We ran HISS on the MgBiS2Br(100) surface [C2/m] (18.9 Å film) and found that its ionization potential (IP) is 6.07 eV. We ran r2SCAN-L on Ti2Pd2InSb [Fdd2] and found that its calculated largest energy gap near the Fermi level is 0.491 eV and its calculated highest occupied to lowest unoccupied eigenvalue gap is 0.491 eV. When the Cs2MnF2Cl4(100) surface [I4/mmm] (3.4 Å film) is calculated with hybrid DFT (HSE06), the avg. NN distance r_NN is 2.371 Å, the film thickness measured between the outermost atomic centers is 3.274 Å and the shortest interatomic distance d_min is 1.793 Å. When the LiAg3Cl4(100) surface [I-42m] (11.6 Å film) is calculated with DFT (r2SCAN), the calculated energy gap is 2.43 eV. We ran rVV10 on a 2D sheet of CdCl2-type nickel dioxide (3 layers) and found that its cleavage energy is 0.45 J m-2. We ran PET-OMat-S (machine-learned potential) on ZnAlGaSeTe3 [P1] and found that its Voigt–Reuss–Hill shear modulus is 19.63 GPa, its Hill-averaged Young's modulus is 48.54 GPa, its maximum zone-centre vibrational frequency of the computational cell is 324.8 cm-1, its formation energy referenced to the P1 phases of ZnAl2SeTe3 and ZnGa2SeTe3 is 0.789 meV/atom, its Hill-averaged Poisson ratio is 0.236 and its polycrystalline longitudinal sound velocity is 3.397 km s⁻¹. When a neutral Al-on-Ga antisite in Co3GaAl3 [R-3m] (28-atom cell, from the pure elements) is calculated with hybrid DFT (HSE06) (remark: doubtful: it includes the strain energy of another functional's geometry), the formation enthalpy is -0.42 eV. When a neutral Pt vacancy (site 3 of 3) in Sr2Pt4AlSi3 [P-4m2] (30-atom cell) is calculated with mBEEF, the average DOS within approximately ±0.4 eV of the Fermi level is 0.424 states/eV per atom.